CaSnP2 (P3m1, trigonal) / r2SCAN meta-GGA / density ρ 3.51 g/cm3 / decomposition energy (negative if stable) 260 meV atom⁻¹ / cohesive energy (E_coh) 3.50 eV atom⁻¹ / Fermi-level density of states 0.04 per eV per atom
Bi2BrCl7 (Imm2, orthorhombic) / r2SCAN+rVV10 / density ρ 4.47 g/cm3 / cohesive energy (E_coh) 2.51 eV atom⁻¹
potassium metagermanate (K2GeO3) (Cmc21, orthorhombic) / DFT (PBEsol) / density ρ 3.06 g/cm3; vs expt.: K2GeO3 (phase not stated): density = 3.4 g/cm³ (294.65 K)
NaCuTe (Pnma, orthorhombic) / r2SCAN meta-GGA / density ρ 5.43 g/cm3 / cohesive energy (E_coh) 2.98 eV atom⁻¹
K2MoO3S (C2/m, monoclinic) / r2SCAN+rVV10 / density ρ 3.05 g/cm3 / decomposition energy (negative if stable) -3 meV atom⁻¹ / cohesive energy (E_coh) 4.79 eV atom⁻¹
Ni3MnO4 (Pm-3m) / r2SCAN+U / density ρ 6.37 g/cm3 / decomposition energy (negative if stable) 41 meV atom⁻¹
Sr2InN (Cmcm, orthorhombic) / r2SCAN meta-GGA / density ρ 4.83 g/cm3 / decomposition energy (negative if stable) 18 meV atom⁻¹ / cohesive energy (E_coh) 3.34 eV atom⁻¹ / Fermi-level density of states 0.36 per eV per atom
vacancy-ordered double perovskite caesium titanium bromide / r2SCAN meta-GGA / density ρ 4.15 g/cm3 / decomposition energy (negative if stable) -81 meV atom⁻¹ / cohesive energy (E_coh) 3.32 eV atom⁻¹